hybrid DFT (HSE06) predicts that the (001) face of orthorhombic LaYO$_{3}$ in Pnma (5.8 Å film) has an electron affinity χ of 1.80 eV.

hybrid DFT (HSE06) gives the (110) face of Ga2 Mn1 O4 in C2/m (8.6 Å film) (remark: not the ground state) an electron affinity χ of 3.49 eV.

DFT (r2SCAN) predicts that the (100) face of Bi1 Ca1 Cl1 S2 in C2/m (19.7 Å film) has an electron affinity χ of 4.04 eV.

DFT (r2SCAN) predicts that the (110) face of Li3 Nb1 O4 in Pmn2$_{1}$ (8.5 Å film) has an electron affinity χ of 0.88 eV.

hybrid DFT (HSE06) predicts that the (110) face of Ag2 Cd1 Ge1 Se2 Te2 in Fmm2 (9.2 Å film) has an electron affinity χ of 4.11 eV.

GAM gives the (001) face of F8 Ni2 Pt1 in C2/m (12.5 Å film) (remark: not the ground state) an electron affinity χ of 6.62 eV.

hybrid DFT (HSE06) predicts that the (100) surface of Pb2SeTe in I41/amd (12.6 Å film) has an electron affinity χ of 3.37 eV.

DFT (r2SCAN) gives the (100) surface of Mg3Hf2TiN6 in C2/m (19.8 Å film) an electron affinity χ of 2.83 eV.

hybrid DFT (HSE06) predicts that a free-standing 2D crystal of S4 Se2 Sn3 (remark: doubtful) has an electron affinity χ of 4.87 eV.

r²SCAN+D3(BJ) predicts that a free-standing 2D crystal of Be1 Se1 has an electron affinity χ of 2.43 eV.

hybrid DFT (HSE06) predicts that the (0001) face of rhombohedral NdOF in R$\bar{3}$m (13.0 Å film) has an electron affinity χ of 1.51 eV.

DFT-PBEsol predicts that the (100) face of ordered In$_{0.5}$Ga$_{0.5}$N in Pmc2$_{1}$ (8.3 Å film) has an electron affinity χ of 4.77 eV.